First-principles data

gadolinium- and scandium-doped Pca2_1 Hf₀.₅Zr₀.₅O₂ with the two dopants on 3.12% and 3.12% of the cation sites respectively and 1.56% of the O sites vacant for charge compensation, zero external stress, single Hf₁₅Zr₁₅GdScO₆₃ SQS cell, concerted ferroelectric switching via tetragonal geometry by DFT (LDA) (remark: the same calculation in r2SCAN+rVV10 missed its lab check; real films switch at far lower fields) → intrinsic coercive field from the path's steepest slope (forward) 8.5 MV/cm, intrinsic coercive field from the path's steepest slope (backward) 7.9 MV/cm